- hydroxylated anatase TiO2(001), with 4.7 terminal OH per nm², reaction OH* + H2O2 → OOH* + H2O (surface group's replacement), 1.28 nm² cell: transition-state theory on RPBE//r2SCAN+rVV10 (remark: not checked against measurements; a higher saddle may lie on the way) log10 of the rate of crossing the barrier in s⁻¹ (from the gas at 1 Torr, per free site, 100 °C) -9.6, log10 of the rate of crossing the barrier in s⁻¹ (from the gas at 1 Torr, per free site, 200 °C) -7.4, log10 of the rate of crossing the barrier in s⁻¹ (from the gas at 1 Torr, per free site, 300 °C) -5.9, log10 of the rate of crossing the barrier in s⁻¹ (from the gas at 1 Torr, per free site, 400 °C) -4.9, log10 of the rate constant of crossing the barrier in s⁻¹ (from the adsorbed state, 100 °C) -0.8, log10 of the rate constant of crossing the barrier in s⁻¹ (from the adsorbed state, 200 °C) 2.1
- amorphous In-Zn oxide (In:Zn = 5:1), O atom (bonded to 3 In and 1 Zn at 2.05 to 2.15 Å), defect-free, quenched sample 7: r2SCAN (remark: such values missed their lab check; a learned potential made the glass) quadrupole coupling C_Q of ¹⁷O 2.92 MHz, field-gradient asymmetry η 0.62
- Ti(CH₃)Cl₃(ads) → Ti(CH₃)Cl₂(ads) + Cl(ads) on Al-terminated Al₃Ti(110), CH₃-precovered at 7.1 nm⁻², 1.4 nm² cell: harmonic transition-state theory on r2SCAN+rVV10//rev-vdW-DF2 (remark: the same calculation in rev-vdW-DF2 missed its lab check on clean surfaces' barriers; an adsorbed state may be short-lived; the layer has a lower arrangement that the search missed; the surface itself rearranges; the layer rearranges into a higher form than its reference, and a lower one may exist; the search may have missed a lower arrangement of the layer; the layer is metastable; a lower path may have been missed; only an estimate, as no saddle converged; may be too fast, as any rise to the separated fragments isn't counted) log10 of the forward rate constant in s⁻¹ (200 °C) -6.2, log10 of the forward rate constant in s⁻¹ (300 °C) -3.2, log10 of the forward rate constant in s⁻¹ (400 °C) -1.0
- single Y atom adsorbed on TiN(111) with a complete O overlayer at the bulk-continuation N sites: transition-state theory on rev-vdW-DF2 with r2SCAN+rVV10's prefactor (remark: the same calculation in r2SCAN+rVV10 missed its lab check on barriers; an idealized termination) rate per path of hopping in the easiest direction (25 °C) 0.066 s⁻¹, rate per path of hopping in the easiest direction (100 °C) 42 s⁻¹, rate per path of hopping in the easiest direction (250 °C) 67000 s⁻¹, rate per path of hopping in the easiest direction (400 °C) 4e+06 s⁻¹
- Si dangling bond (backed by two Si and one Ge) with added F near the interface of nitrided SiO2 on Si0.75Ge0.25(110) strained to Si, 1.0 Å into the Si0.75Ge0.25 from interface 2: HISS (remark: one site in one model; the site was built around H, so may be tight; a lower structure may be missing; not checked against measurements) binding energy (positive if bound) relative to a free F atom (charge 0 before and after) 5.71 eV, binding energy (positive if bound) relative to a free F atom (Fermi level at the VBM of Si0.75Ge0.25) 5.71 eV, binding energy (positive if bound) relative to a free F atom (Fermi level at mid-gap of Si0.75Ge0.25) 5.71 eV, binding energy (positive if bound) relative to a free F atom (Fermi level at the CBM of Si0.75Ge0.25) 5.52 eV
- a free-standing (0001) film of 7 cation layers cut from wurtzite (P63mc) GaN, 2×2 cell, with 3 × (OH⁻ added on the positive face and H⁺ added on the negative face), doped with 1 Sc for Ga per 35 Å² cell, dopants in the outermost cation layer at the polarization's negative face: LDA on r2SCAN+rVV10 geometries (remark: not checked against measurements) solution energy (taking up rock-salt ScN and giving off wurtzite GaN) 1.275 eV per Sc
- AlN (aluminum nitride) (P6₃mc), interstitial Li at the threading screw (c-type) dislocation, Burgers vector [0001], line along [0001], lowest core structure found, one defect per 10.0 Å of line: HSE06 on r2SCAN geometries (remark: the same calculation in r2SCAN missed its lab check in Si; the core shifts or is rebuilt, so it depends on the defects' spacing) binding energy to the dislocation (positive if they attract, Fermi level 1.8 eV above the valence band) 2.78 eV, binding energy to the dislocation (positive if they attract, Fermi level 3.94 eV above the valence band) 4.19 eV
- Ti₅Si₃ (pentatitanium trisilicide) (P6₃/mcm), interstitial Cr diffusion: r2SCAN (remark: not checked against measurements; too small to resolve in some methods) migration barrier (along [001]) 0.44 eV, migration barrier (in all three dimensions) 2.41 eV
- amorphous In-Ga oxide (In:Ga = 1:2), In atom (bonded to 5 O; to 6 O without the defect; 3.64 Å from the defect) at an O vacancy (charge 0; the missing O was bonded to 1 In and 2 Ga; nearest metals Ga at 1.7 Å, In at 1.8 Å, Ga at 2.4 Å, Ga at 3.4 Å and Ga at 3.4 Å): LAK on r2SCAN geometries (remark: such values missed their lab check, which had only other elements; a learned potential made the glass; it may ionize in a larger cell) quadrupole coupling C_Q of ¹¹⁵In 228 MHz
- uncoated GaN(10-10) substrate, ordered monolayer of the sulfonic acid C10H5F17O3S (R-SO3H → RSO3* + H*, R = 1H,1H,2H,2H-perfluorodecyl, H* on a surface anion), 2.03 molecules per nm², 1 per cell: rev-vdW-DF2 (remark: this kind of calculation missed its lab check) monolayer thickness (from the uncoated surface's top atom to the molecules', not counting H) 10.1 Å
- amorphous In-Ga oxide (In:Ga = 1:5), O atom (bonded to 2 In and 2 Ga; 3.15 Å from the defect) at interstitial H (charge -1; as a hydroxyl; nearest metals Ga at 2.6 Å, In at 2.7 Å, Ga at 2.8 Å, Ga at 2.9 Å and Ga at 3.2 Å): r2SCAN (remark: not checked against measurements; a learned potential made the glass; metals trap two of the electrons, and in HSE06 such forms are almost never as stable as charge +1; includes a lasting rearrangement of the glass; without the cell's charged background, about 0.2 eV higher per unit of positive charge; with the core hole its sign may differ) initial-state O 1s binding-energy shift (relative to its element's mean in the defect-free film) 0.91 eV, initial-state O 1s binding-energy shift (relative to the same atom without the defect) 0.59 eV
- supported Pt_6 cluster on NH₂- and NH-covered β-Si₃N₄(10-10) (4.5 and 4.5 per nm², respectively), unreacted with the surface: r2SCAN+rVV10 (remark: this method missed its lab check; an atom lies within the surface; a lower flat form between the capping groups may have been missed; rests on an intact structure that is metastable against reacting with the surface; the flat form isn't level) energy of the heaped or upright form less the flat-lying form 0.51 eV
- clean monoclinic HfO₂(001) surface, F atom (bonded to B, and to Hf of the surface; F-B 1.45 Å, F-surface Hf 2.29 Å) of intact adsorbed BF3, coverage 0.95 per nm²: r2SCAN+rVV10 (remark: the surface is metastable, as it has a lower form; partly dissociated, with a bond stretched by over 18%; at best metastable, as a reacted form is lower; a bond of the surface opens) height above the adsorbate-free surface's top heavy atom 0.7 Å
- first-order saddle point on the gas-phase protolysis pathway from WO(CH₃O)Cl₃ + CH₃OH to WO(CH₃O)₂Cl₂ + HCl, singlet path: ωB97X-D3(BJ) H-Cl distance (forming bond) 1.47 Å, H-Cl Mayer bond order (forming bond) 0.62
- Si₀.₅Ge₀.₅(100)(2×1) surface with one hydrogen atom bonded to each end of every dimer, C atom (in C2H6Al; bonded to 3 H and Al; one of 2 alike) of the adsorbed product of the step Si-H* + AlMe3 → Si-AlMe2* + CH4, coverage 0.82 per nm²: HSE06 ΔSCF on r2SCAN+rVV10 geometries (remark: its lab check passed, but had no case like this; one random arrangement of the alloy; the product may have lower forms) core-level C 1s binding energy (from the vacuum level of the adsorbate-free surface, calibrated to one measured line) 288.52 eV
- gas-phase Cr(CO)₅⁺ production via e⁻ + Cr(C₂H₄)(CO)₅ → Cr(CO)₅⁺ + C₂H₄ + 2e⁻: PBE0-D3(BJ)//ωB97X-D3(BJ) (remark: not checked against measurements; the double hybrid and the other functionals disagree; a ground state's spin is unsure) thermochemical threshold energy at 0 K 9.15 eV
- GaSb (F-43m) with S on 3.12% of the Sb sites (5.5×10²⁰ cm⁻³), periodic array of neutral dopants, at the undoped r2SCAN+rVV10 lattice, no spin-orbit coupling: TASK on r2SCAN geometries (remark: not checked against measurements) calculated band gap of the undoped host 0.891 eV
- bare Al(111), surface Al atom (bonded to 6 Al, and to O of the adsorbate; 0.4 Å above the adsorbate-free surface's top heavy atom) beside intact adsorbed AlMe2(OiPr), coverage 0.91 per nm²: r2SCAN ΔSCF on r2SCAN+rVV10 geometries (remark: its lab check passed, but had no case like this) core-level Al 2p3/2 binding energy (from the Fermi level, calibrated to one measured line) 73.16 eV, core-level Al 2p3/2 binding-energy shift (relative to the substrate's own line) 0.51 eV, initial-state part of the Al 2p3/2 shift (relative to the substrate's own line) 0.40 eV, final-state (screening) part of the Al 2p3/2 shift (relative to the substrate's own line) 0.11 eV
- layered hexagonal (held flat) Al0.75Sc0.25N with Mg on 2.08% of the cation sites and Zr on 2.08% of the cation sites, stress-free, one quasi-random Al34Sc12ZrMgN48 cell: r2SCAN (remark: not checked against measurements) lattice constant a 3.411 Å, lattice constant c 4.284 Å
- P on Cl's site in free-standing monolayer BiOCl: dielectric-dependent range-separated hybrid r2SCAN (remark: such values missed their lab check) transition level above valence band (+2/-2) 3.10 eV, transition level below conduction band (+2/-2) 1.83 eV, transition level relative to the vacuum level (+2/-2) -5.71 eV
- interstitial W solute atom in organically modified silicate glass (SiCOH) with two methyl groups to every three Si, charge +2, Fermi level at mid-gap, mean over cells' lowest sites: DD-PBE0 on r2SCAN geometries (remark: not checked against measurements; the glass is a bond-switching model) solution energy (against a free W atom) -0.99 eV
- phosphorus interstitial in the subsurface region of Ti(0001), 1.9 P atoms/nm², most stable site 2.15 to 4.3 Å deep: RPBE on rescaled rev-vdW-DF2 geometries (remark: the same calculation in rev-vdW-DF2 missed its lab check on pure metals; magnetic, but relaxed without spin; a whole plane shifted sideways, so it may depend on the slab's size) absorption energy (P taken from gaseous PH3 minus 3/2 H2, negative if exothermic) -1.17 eV, energy relative to P on the surface 0.76 eV
- a-SiO₂ surface at a coverage of 4.1 OH/nm², band of the antisymmetric deformation of CH3 bonded to C (mixed with the scissor of CH2 bonded to two C; 2 modes per cell) at the reacting site after the step O-H* + O-Si(nPr)Cl2* → (O)2Si(nPr)Cl* + HCl (earlier: Si(nPr)Cl3 binds at O-H and loses Cl as HCl), 1.5 nm² cell: PBEsol (remark: not checked against measurements; one small patch, and a learned potential made the glass; the product may have lower forms) infrared intensity (per cell, field normal to the surface) 3.9 km/mol
- oxygen atom on ruthenium (10-15) at a Me-amd precoverage of 2.4 per nm², 1.69 nm² cell, Me-amd: N,N'-dimethylacetamidinate: RPBE//rev-vdW-DF2 (remark: the same calculation in rev-vdW-DF2 missed its lab check on clean surfaces; the clean surface's cell may differ in width) change in adsorption energy from the clean surface (positive if weaker) 0.75 eV